compound & space group & system & method & remark & result \\
\hline
ordered WS0.5TeSe0.5 & #8 & - & r2SCAN+rVV10 & - & ρ_calc 9.043 g cm⁻³; ⟨dNN⟩ 2.558 angstrom; length of lattice vector a 27.90 angstrom; lattice constant b 3.379 angstrom; unit-cell edge length c 5.844 angstrom; conventional unit cell angle β 101.9 degrees \\
Y2Si & #166 & - & PET-OMat-S (machine-learned potential) & without LO-TO splitting & highest Γ-point phonon frequency 261 cm^-1 \\
Rb2Ca2SbBi & P4mm & - & DFT-HSE06 & - & mean atomic volume 42 Å3/atom \\
Zr2PdAl2 & #127 & - & N12 & - & density of states within about 0.2 eV of the Fermi energy 0.467 states/eV per atom \\
wurtzite InP & P63mc & +3% shear strain between [11-20] and [0001] & DFT-HSE06 & - & ⟨dNN⟩ 2.548 angstrom; distance from indium to the closest atom in its first coordination shell 2.548 angstrom; distance from In to its farthest first-shell neighbor 2.562 angstrom \\
ordered ZnSe0.2Te0.8 & #44 & - & DFT-PBEsol & without LO-TO splitting & highest Γ-point phonon frequency 213 cm^-1 \\
CsRbPdH4 & #47 & - & DFT-r2SCAN & - & electron effective mass 0.36 m₀ \\
CsRbCaBr4 & I4mm & - & DFT-r2SCAN & - & harmonic average of the effective mass of holes over crystal directions 2.334 m₀ \\
K4SeSO6 & P3m1 & - & DFT-PBEsol & - & G_VRH 5.79 GPa; E_VRH 16.28 GPa; maximum zone-centre vibrational frequency of the computational cell 940.6 cm^-1; Voigt-Reuss-Hill Poisson ratio ν_VRH 0.407; isotropic aggregate VP 3.668 km/s; vt (polycrystal) 1.453 km/s \\
Al2B3N5 & #44 & (001) plane strained biaxially by +1% & DFT-r2SCAN & - & lowest zone-center optical phonon frequency (negative if imaginary) 262.1 cm^-1; average lattice thermal conductivity at room temperature 81.00 W m-1 K-1; direction-averaged lattice contribution to the thermal conductivity at room temperature with every element isotopically pure 83.93 W m-1 K-1 \\
ordered Sn0.5Ge0.5 & #156 & external pressure of 1.5 GPa & PET-OMat-S (machine-learned potential) & without LO-TO splitting & highest Γ-point phonon frequency 232 cm^-1 \\
MnFeB2 & #38 & (001) biaxial strain, ε∥ = +4.5%, ε⊥ = 0 & PBEsol+DMFT & - & largest persistent d-electron local moment in the paramagnet 1.959 μ_B; maximum instantaneous local moment of a d shell 2.627 μ_B \\
Ca2Cd2AsS2Cl & #44 & in the unit cell of Ca2Mg2AsS2Cl & DFT-HSE06 & - & theoretical direct band gap 1.687 eV \\
RbKSe & #62 & - & DFT-HSE06 & - & ρ_calc 3.078 g cm⁻³; ⟨dNN⟩ 3.346 angstrom; length of lattice vector a 8.597 angstrom; lattice constant b 5.172 angstrom; unit-cell edge length c 9.879 angstrom; average distance from Se to its 9 nearest neighbors 3.497 angstrom \\
CrMoSi4C6 & #156 & - & DFT-r2SCAN & without LO-TO splitting & highest Γ-point phonon frequency 813 cm^-1 \\
Zr2Ni2Sn & #65 & (010) biaxial strain, ε∥ = +1.5%, ε⊥ = 0 & r2SCAN+SOC & - & density of states within about 0.2 eV of the Fermi energy 0.610 states/eV per atom; strain energy per atom 6.855 meV/atom; ⟨σ∥⟩ (tension positive) 4.032 GPa \\